DFT results

Rb2CuAsCl6 in Fm-3m by r2SCAN+rVV10 -> distance to the next valence band 0.47 eV
YCdInS4 in Imma by r2SCAN meta-GGA -> distance to the next valence band 0.00 eV
Li2MgPd3O8 in R-3m by r2SCAN meta-GGA -> distance to the next valence band 0.40 eV
Ti2PdPtSn2 in Pm by r2SCAN meta-GGA -> distance to the next valence band 0.00 eV
Y5O4F7 in Aea2 by r2SCAN meta-GGA -> distance to the next valence band 0.00 eV
Na2LaInF8 in Pmmm by r2SCAN meta-GGA -> distance to the next valence band 0.00 eV
FrAs4O6Cl in P6/mmm by r2SCAN+rVV10 -> distance to the next valence band 0.22 eV
ThCu2P2 in P-3m1 by r2SCAN meta-GGA -> distance to the next valence band 0.00 eV